Simulation summary

We ran r²SCAN on Hf2Hg (P63/mmc) and found that its shear modulus is 26.2 GPa and its Young's modulus of elasticity is 72.6 GPa.